Relaxed structures from a DFT study of Pt on Au's site at the 1/2⟨110⟩ 60° dislocation in Au (Fm-3m)

They can include metastable forms and reference structures, such as a clean host or a free molecule. Learned potentials proposed many of the starting structures, and made any amorphous part.

The defect in the dipole's cell (Au629Pt), relaxed in PBEsol with the first 423 atoms held:
630
Lattice="43.9403 0 -0.7218 1.2405 28.2963 0.7132 0 0 8.6613" pbc="T T T"
Au 20.598 1.246 -0.286
Au 22.343 3.484 -0.265
Au 42.462 10.467 -0.264
Au 44.093 12.923 -0.321
Au 29.203 5.614 -0.243
Au 34.266 5.583 -0.192
Au 24.117 5.735 -0.234
Au 30.933 7.942 -0.177
Au 25.957 8.037 -0.189
Au 40.888 8.031 -0.162
Au 37.557 10.347 -0.157
Au 39.202 12.779 -0.186
Au 41.219 1.049 -0.068
Au 39.33 5.637 -0.109
Au 35.922 7.942 -0.146
Au 32.637 10.303 -0.128
Au 27.719 10.375 -0.126
Au 42.842 3.41 -0.025
Au 24.541 12.894 -0.036
Au 21.354 15.452 0.074
Au 19.93 20.302 0.224
Au 3.418 10.666 0.269
Au 1.867 8.208 0.388
Au 1.799 15.387 0.369
Au 20.11 27.293 0.397
Au 0.494 5.775 0.713
Au 44.384 24.811 0.692
Au 2.457 1.239 0.805
Au 4.097 3.591 0.917
Au 7.662 1.351 1.085
Au 18.012 1.334 1.193
Au 12.848 1.4 1.218
Au 19.751 3.582 1.217
Au 31.735 5.588 1.218
Au 26.666 5.664 1.198
Au 21.545 5.822 1.233
Au 5.761 5.899 1.224
Au 43.357 8.107 1.224
Au 40.011 10.398 1.245
Au 41.647 12.837 1.196
Au 43.294 15.285 1.17
Au 9.334 3.659 1.262
Au 14.542 3.7 1.284
Au 36.798 5.597 1.295
Au 16.305 5.97 1.303
Au 33.429 7.931 1.283
Au 28.44 7.978 1.257
Au 38.409 7.977 1.301
Au 23.492 8.119 1.263
Au 18.646 8.322 1.307
Au 30.175 10.324 1.317
Au 35.1 10.313 1.308
Au 25.274 10.454 1.323
Au 43.805 1.14 1.448
Au 40.27 3.332 1.357
Au 41.872 5.698 1.374
Au 11.007 5.981 1.366
Au 9.122 8.33 1.445
Au 13.89 8.419 1.369
Au 20.42 10.669 1.357
Au 15.572 10.831 1.417
Au 22.11 13.006 1.426
Au 10.721 10.801 1.496
Au 12.356 13.234 1.533
Au 17.24 13.196 1.471
Au 18.917 15.545 1.533
Au 4.005 22.616 1.545
Au 2.067 27.171 1.468
Au 5.866 10.718 1.619
Au 7.485 13.149 1.627
Au 9.132 15.587 1.625
Au 14.023 15.634 1.564
Au 20.619 17.889 1.6
Au 10.79 18.008 1.618
Au 15.715 18.008 1.606
Au 7.477 20.34 1.625
Au 12.456 20.394 1.639
Au 9.081 22.722 1.625
Au 5.604 24.982 1.56
Au 7.237 27.334 1.633
Au 4.296 8.295 1.67
Au 4.246 15.476 1.737
Au 5.88 17.917 1.686
Au 2.531 20.204 1.712
Au 17.445 20.357 1.665
Au 14.144 22.739 1.703
Au 19.211 22.674 1.725
Au 10.732 25.063 1.705
Au 0.971 10.565 1.813
Au 2.598 13.026 1.765
Au 0.98 17.745 1.847
Au 20.953 24.951 1.775
Au 15.841 25.058 1.786
Au 12.407 27.382 1.825
Au 17.54 27.356 1.858
Au 43.414 27.073 2.108
Au 1.488 3.501 2.22
Au 3.093 5.848 2.314
Au 5.052 1.319 2.366
Au 20.598 1.246 2.601
Au 10.262 1.38 2.627
Au 22.343 3.484 2.622
Au 6.723 3.623 2.591
Au 29.203 5.614 2.644
Au 42.462 10.467 2.623
Au 44.093 12.923 2.566
Au 44.024 20.101 2.555
Au 15.429 1.388 2.66
Au 11.938 3.695 2.737
Au 17.148 3.66 2.698
Au 34.266 5.583 2.695
Au 24.117 5.735 2.653
Au 18.942 5.908 2.709
Au 30.933 7.942 2.711
Au 35.922 7.942 2.741
Au 25.957 8.037 2.698
Au 40.888 8.031 2.725
Au 21.054 8.219 2.725
Au 37.557 10.347 2.73
Au 39.202 12.779 2.701
Au 41.219 1.049 2.819
Au 39.33 5.637 2.779
Au 8.383 5.939 2.796
Au 13.651 5.997 2.784
Au 11.514 8.386 2.846
Au 16.263 8.397 2.781
Au 32.637 10.303 2.759
Au 27.719 10.375 2.761
Au 22.843 10.556 2.78
Au 17.998 10.77 2.828
Au 42.842 3.41 2.863
Au 13.146 10.839 2.897
Au 24.541 12.894 2.851
Au 19.678 13.114 2.891
Au 14.798 13.238 2.943
Au 1.439 22.538 2.922
Au 3.031 24.902 2.941
Au 6.713 8.3 2.967
Au 8.297 10.752 2.992
Au 9.92 13.196 3.019
Au 21.354 15.452 2.961
Au 11.576 15.624 3.033
Au 16.472 15.608 2.99
Au 18.173 17.963 3.049
Au 6.548 22.679 3.028
Au 4.653 27.264 2.984
Au 5.044 13.1 3.134
Au 6.69 15.538 3.118
Au 8.333 17.971 3.086
Au 13.252 18.023 3.052
Au 4.998 20.283 3.091
Au 19.93 20.302 3.111
Au 9.963 20.378 3.069
Au 14.952 20.387 3.098
Au 11.613 22.74 3.112
Au 8.168 25.039 3.072
Au 3.418 10.666 3.156
Au 3.428 17.845 3.199
Au 16.676 22.719 3.165
Au 18.393 25.019 3.232
Au 13.289 25.069 3.204
Au 9.827 27.364 3.191
Au 1.867 8.208 3.275
Au 1.799 15.387 3.256
Au 20.11 27.293 3.284
Au 14.975 27.384 3.3
Au 0.494 5.775 3.6
Au 44.384 24.811 3.579
Au 2.457 1.239 3.692
Au 4.097 3.591 3.804
Au 7.662 1.351 3.972
Au 18.012 1.334 4.08
Au 12.848 1.4 4.105
Au 19.751 3.582 4.104
Au 9.334 3.659 4.149
Au 31.735 5.588 4.105
Au 26.666 5.664 4.085
Au 21.545 5.822 4.12
Au 5.761 5.899 4.111
Au 28.44 7.978 4.144
Au 43.357 8.107 4.111
Au 40.011 10.398 4.132
Au 41.647 12.837 4.083
Au 43.294 15.285 4.057
Au 40.27 3.332 4.244
Au 14.542 3.7 4.171
Au 36.798 5.597 4.182
Au 16.305 5.97 4.191
Au 33.429 7.931 4.17
Au 38.409 7.977 4.188
Au 23.492 8.119 4.15
Au 18.646 8.322 4.194
Au 30.175 10.324 4.204
Au 35.1 10.313 4.195
Au 25.274 10.454 4.21
Au 20.42 10.669 4.245
Au 43.805 1.14 4.335
Au 41.872 5.698 4.261
Au 11.007 5.981 4.253
Au 9.122 8.33 4.332
Au 13.89 8.419 4.257
Au 15.572 10.831 4.304
Au 22.11 13.006 4.313
Au 10.721 10.801 4.383
Au 12.356 13.234 4.42
Au 17.24 13.196 4.358
Au 18.917 15.545 4.42
Au 4.005 22.616 4.433
Au 5.604 24.982 4.447
Au 2.067 27.171 4.355
Au 5.866 10.718 4.506
Au 7.485 13.149 4.514
Au 9.132 15.587 4.512
Au 14.023 15.634 4.451
Au 20.619 17.889 4.487
Au 10.79 18.008 4.505
Au 15.715 18.008 4.493
Au 7.477 20.34 4.512
Au 12.456 20.394 4.526
Au 9.081 22.722 4.512
Au 7.237 27.334 4.52
Au 4.296 8.295 4.557
Au 4.246 15.476 4.624
Au 5.88 17.917 4.573
Au 2.531 20.204 4.599
Au 17.445 20.357 4.552
Au 14.144 22.739 4.59
Au 19.211 22.674 4.612
Au 10.732 25.063 4.592
Au 0.971 10.565 4.7
Au 2.598 13.026 4.652
Au 0.98 17.745 4.734
Au 20.953 24.951 4.662
Au 15.841 25.058 4.673
Au 12.407 27.382 4.712
Au 17.54 27.356 4.746
Au 43.414 27.073 4.996
Au 1.488 3.501 5.107
Au 3.093 5.848 5.201
Au 5.052 1.319 5.253
Au 44.024 20.101 5.442
Au 20.598 1.246 5.488
Au 10.262 1.38 5.514
Au 15.429 1.388 5.547
Au 22.343 3.484 5.51
Au 6.723 3.623 5.478
Au 29.203 5.614 5.531
Au 24.117 5.735 5.54
Au 42.462 10.467 5.51
Au 44.093 12.923 5.453
Au 11.938 3.695 5.624
Au 17.148 3.66 5.586
Au 34.266 5.583 5.582
Au 18.942 5.908 5.596
Au 30.933 7.942 5.598
Au 35.922 7.942 5.628
Au 25.957 8.037 5.586
Au 40.888 8.031 5.612
Au 21.054 8.219 5.612
Au 32.637 10.303 5.647
Au 37.557 10.347 5.617
Au 27.719 10.375 5.648
Au 39.202 12.779 5.588
Au 41.219 1.049 5.706
Au 39.33 5.637 5.666
Au 8.383 5.94 5.683
Au 13.651 5.997 5.671
Au 11.514 8.386 5.733
Au 16.263 8.397 5.668
Au 22.843 10.556 5.667
Au 17.998 10.77 5.715
Au 24.541 12.894 5.738
Au 42.842 3.41 5.75
Au 13.145 10.839 5.784
Au 19.678 13.114 5.778
Au 14.798 13.238 5.83
Au 21.354 15.452 5.848
Au 1.439 22.538 5.809
Au 3.031 24.902 5.828
Au 6.713 8.3 5.855
Au 8.297 10.752 5.879
Au 9.92 13.196 5.906
Au 11.576 15.624 5.92
Au 16.472 15.608 5.877
Au 13.252 18.023 5.939
Au 18.173 17.963 5.936
Au 6.548 22.679 5.916
Au 4.653 27.264 5.871
Au 3.418 10.666 6.043
Au 5.044 13.1 6.021
Au 6.69 15.538 6.005
Au 8.333 17.971 5.973
Au 4.998 20.283 5.978
Au 19.93 20.302 5.998
Au 9.963 20.378 5.956
Au 14.952 20.387 5.985
Au 11.613 22.74 5.999
Au 8.168 25.039 5.959
Au 1.799 15.387 6.143
Au 3.428 17.845 6.086
Au 16.676 22.719 6.052
Au 18.393 25.019 6.119
Au 13.289 25.069 6.091
Au 9.827 27.364 6.078
Au 1.867 8.208 6.162
Au 20.11 27.293 6.171
Au 14.975 27.384 6.187
Au 0.494 5.775 6.487
Au 44.384 24.811 6.466
Au 2.457 1.239 6.579
Au 4.097 3.591 6.692
Au 7.662 1.351 6.859
Au 43.294 15.285 6.944
Au 18.012 1.334 6.968
Au 12.848 1.4 6.992
Au 19.751 3.582 6.991
Au 9.334 3.659 7.037
Au 31.735 5.588 6.992
Au 26.666 5.664 6.973
Au 21.545 5.822 7.007
Au 5.761 5.899 6.998
Au 28.44 7.978 7.031
Au 23.492 8.119 7.038
Au 43.357 8.107 6.999
Au 40.011 10.398 7.019
Au 41.647 12.837 6.971
Au 40.27 3.332 7.131
Au 14.542 3.7 7.058
Au 36.798 5.597 7.069
Au 41.872 5.698 7.149
Au 11.007 5.981 7.14
Au 16.305 5.97 7.078
Au 33.429 7.931 7.057
Au 38.409 7.977 7.075
Au 18.646 8.322 7.081
Au 13.89 8.419 7.144
Au 30.175 10.324 7.091
Au 35.1 10.313 7.083
Au 25.274 10.454 7.098
Au 20.42 10.669 7.131
Au 43.805 1.14 7.223
Au 9.122 8.33 7.219
Au 15.572 10.831 7.191
Au 22.11 13.006 7.2
Au 17.24 13.196 7.245
Au 2.067 27.171 7.242
Au 10.721 10.801 7.27
Au 12.356 13.234 7.307
Au 18.917 15.545 7.307
Au 14.023 15.634 7.338
Au 4.005 22.616 7.32
Au 5.604 24.982 7.334
Au 4.296 8.295 7.444
Au 5.866 10.718 7.393
Au 7.485 13.149 7.402
Au 9.132 15.587 7.399
Au 20.619 17.889 7.374
Au 10.79 18.008 7.392
Au 15.715 18.008 7.38
Au 7.477 20.34 7.399
Au 12.456 20.394 7.413
Au 17.445 20.357 7.439
Au 9.081 22.722 7.399
Au 7.237 27.334 7.407
Au 2.598 13.026 7.539
Au 4.246 15.476 7.511
Au 5.88 17.917 7.461
Au 2.531 20.204 7.486
Au 14.144 22.739 7.477
Au 19.211 22.674 7.499
Au 20.953 24.951 7.549
Au 10.732 25.063 7.479
Au 0.971 10.565 7.586
Au 0.98 17.745 7.621
Au 15.841 25.058 7.56
Au 12.407 27.382 7.599
Au 17.54 27.356 7.633
Au 43.414 27.073 7.883
Au 1.488 3.502 7.994
Au 5.052 1.319 8.14
Au 3.093 5.848 8.088
Au 44.024 20.101 8.33
Au 10.262 1.38 8.401
Au 15.429 1.388 8.434
Au 6.723 3.623 8.365
Au 11.938 3.695 8.511
Au 17.148 3.66 8.472
Au 18.942 5.908 8.483
Au 21.054 8.219 8.499
Au 8.383 5.939 8.569
Au 13.651 5.997 8.558
Au 11.514 8.386 8.62
Au 16.263 8.397 8.555
Au 22.843 10.556 8.554
Au 17.998 10.77 8.602
Au 6.713 8.3 8.741
Au 13.146 10.839 8.671
Au 19.678 13.114 8.665
Au 14.798 13.238 8.717
Au 1.439 22.538 8.695
Au 3.031 24.902 8.715
Au 8.297 10.752 8.766
Au 9.92 13.196 8.793
Au 11.576 15.624 8.807
Au 16.472 15.608 8.764
Au 13.252 18.023 8.826
Au 18.173 17.963 8.823
Au 9.963 20.378 8.843
Au 6.548 22.679 8.802
Au 8.168 25.039 8.846
Au 4.653 27.264 8.757
Au 5.044 13.1 8.908
Au 6.69 15.538 8.892
Au 8.333 17.971 8.86
Au 4.998 20.283 8.865
Au 14.952 20.387 8.872
Au 11.613 22.74 8.886
Au 16.676 22.719 8.939
Au 3.428 17.845 8.973
Au 18.393 25.019 9.006
Au 13.289 25.069 8.977
Au 9.827 27.364 8.965
Au 14.975 27.384 9.074
Au 30.897 0.947 -0.389
Au 25.762 1.045 -0.364
Au 36.043 0.952 -0.292
Au 27.481 3.316 -0.313
Au 32.586 3.257 -0.29
Au 37.707 3.277 -0.159
Au 40.848 15.217 -0.2
Au 42.471 17.648 -0.218
Au 29.422 12.729 -0.066
Au 34.315 12.699 -0.105
Au 35.972 15.12 -0.089
Au 37.598 17.566 -0.062
Au 31.095 15.099 -0.016
Au 26.218 15.232 0.035
Au 32.746 17.5 0.031
Au 39.182 20.031 -0.029
Au 27.902 17.574 0.097
Au 23.052 17.792 0.144
Au 29.644 19.942 0.14
Au 34.392 19.929 0.078
Pt 32.199 22.346 0.137
Au 37.449 22.375 0.106
Au 24.846 20.127 0.196
Au 26.946 22.43 0.209
Au 33.908 24.626 0.176
Au 28.719 24.679 0.22
Au 21.759 22.606 0.27
Au 39.128 24.691 0.287
Au 23.531 24.856 0.299
Au 30.44 26.946 0.255
Au 35.599 26.932 0.272
Au 25.273 27.093 0.32
Au 40.815 26.992 0.533
Au 42.771 22.47 0.573
Au 33.467 0.944 1.08
Au 28.332 0.977 1.058
Au 23.183 1.141 1.116
Au 30.034 3.274 1.13
Au 24.92 3.388 1.148
Au 35.145 3.259 1.206
Au 38.636 0.979 1.273
Au 36.76 12.731 1.305
Au 38.408 15.169 1.304
Au 40.026 17.605 1.316
Au 41.596 20.027 1.278
Au 31.869 12.697 1.362
Au 26.978 12.797 1.392
Au 33.534 15.095 1.395
Au 35.173 17.515 1.432
Au 28.655 15.144 1.455
Au 23.785 15.341 1.499
Au 30.325 17.511 1.51
Au 32.024 19.94 1.545
Au 36.778 19.983 1.482
Au 34.792 22.336 1.547
Au 25.477 17.677 1.567
Au 27.257 20.018 1.613
Au 29.603 22.366 1.603
Au 40.09 22.421 1.644
Au 31.339 24.631 1.623
Au 36.516 24.651 1.632
Au 22.401 20.226 1.66
Au 24.334 22.519 1.689
Au 26.124 24.756 1.703
Au 33.024 26.932 1.693
Au 27.859 27.004 1.726
Au 38.202 26.964 1.802
Au 22.689 27.199 1.806
Au 41.766 24.722 1.977
Au 30.898 0.948 2.498
Au 25.763 1.044 2.524
Au 36.048 0.958 2.595
Au 27.481 3.316 2.575
Au 32.587 3.257 2.597
Au 37.709 3.278 2.728
Au 40.848 15.217 2.687
Au 42.472 17.648 2.669
Au 29.421 12.728 2.822
Au 34.315 12.701 2.782
Au 35.972 15.121 2.798
Au 37.597 17.566 2.826
Au 31.095 15.098 2.872
Au 26.217 15.231 2.922
Au 32.744 17.503 2.915
Au 39.183 20.03 2.858
Au 27.9 17.573 2.984
Au 23.053 17.792 3.031
Au 29.647 19.941 3.024
Au 34.395 19.928 2.969
Au 32.209 22.342 3.017
Au 37.447 22.376 2.986
Au 24.847 20.127 3.084
Au 26.951 22.431 3.091
Au 33.935 24.64 3.069
Au 28.731 24.675 3.103
Au 30.447 26.94 3.138
Au 21.762 22.607 3.159
Au 39.133 24.693 3.173
Au 23.532 24.857 3.187
Au 35.613 26.946 3.159
Au 25.275 27.093 3.208
Au 40.818 26.993 3.42
Au 42.769 22.47 3.461
Au 28.335 0.974 3.944
Au 33.47 0.946 3.968
Au 23.183 1.141 4.002
Au 30.034 3.273 4.018
Au 24.92 3.388 4.035
Au 35.146 3.261 4.093
Au 38.638 0.981 4.16
Au 31.869 12.696 4.249
Au 36.759 12.732 4.192
Au 38.408 15.168 4.191
Au 40.026 17.604 4.203
Au 41.597 20.028 4.166
Au 26.978 12.797 4.279
Au 28.655 15.145 4.342
Au 33.532 15.098 4.282
Au 35.171 17.514 4.32
Au 23.785 15.342 4.386
Au 30.324 17.509 4.397
Au 32.017 19.921 4.441
Au 36.781 19.984 4.369
Au 34.839 22.341 4.443
Au 25.477 17.678 4.454
Au 27.261 20.022 4.5
Au 22.401 20.226 4.546
Au 29.568 22.364 4.501
Au 40.081 22.42 4.53
Au 31.334 24.635 4.519
Au 36.532 24.661 4.521
Au 24.344 22.521 4.576
Au 26.128 24.756 4.59
Au 33.027 26.936 4.579
Au 27.864 27.001 4.612
Au 38.208 26.969 4.69
Au 22.689 27.198 4.693
Au 41.766 24.721 4.865
Au 30.899 0.947 5.385
Au 25.762 1.046 5.41
Au 36.049 0.958 5.483
Au 27.481 3.316 5.461
Au 32.587 3.257 5.484
Au 37.709 3.279 5.616
Au 40.848 15.216 5.574
Au 42.471 17.648 5.556
Au 29.421 12.728 5.709
Au 34.315 12.7 5.669
Au 35.972 15.122 5.685
Au 37.597 17.565 5.712
Au 39.183 20.029 5.745
Au 31.095 15.098 5.758
Au 26.218 15.231 5.809
Au 32.745 17.502 5.809
Au 34.394 19.928 5.849
Au 27.9 17.573 5.871
Au 23.053 17.792 5.918
Au 29.646 19.942 5.915
Au 32.205 22.345 5.92
Au 37.446 22.377 5.887
Au 33.935 24.641 5.945
Au 24.847 20.127 5.97
Au 26.954 22.432 5.989
Au 21.762 22.606 6.044
Au 28.733 24.674 5.997
Au 30.448 26.941 6.032
Au 35.614 26.946 6.047
Au 39.131 24.692 6.061
Au 23.532 24.857 6.074
Au 25.275 27.093 6.093
Au 42.77 22.47 6.347
Au 40.815 26.993 6.308
Au 28.332 0.978 6.831
Au 33.469 0.944 6.856
Au 23.183 1.141 6.889
Au 30.034 3.273 6.904
Au 24.92 3.389 6.922
Au 38.635 0.979 7.048
Au 35.145 3.26 6.981
Au 31.869 12.697 7.136
Au 36.76 12.731 7.079
Au 38.408 15.169 7.079
Au 40.026 17.604 7.09
Au 41.596 20.027 7.052
Au 26.978 12.796 7.166
Au 28.655 15.144 7.229
Au 33.534 15.095 7.169
Au 35.173 17.515 7.208
Au 23.785 15.341 7.274
Au 30.325 17.512 7.283
Au 25.477 17.677 7.341
Au 32.021 19.941 7.337
Au 36.778 19.984 7.256
Au 34.792 22.338 7.339
Au 27.257 20.018 7.387
Au 22.401 20.226 7.433
Au 29.603 22.366 7.398
Au 40.089 22.421 7.417
Au 31.338 24.633 7.415
Au 36.515 24.652 7.409
Au 24.335 22.519 7.462
Au 26.124 24.756 7.476
Au 33.026 26.932 7.465
Au 27.859 27.004 7.497
Au 38.2 26.964 7.578
Au 22.688 27.199 7.58
Au 41.764 24.722 7.751
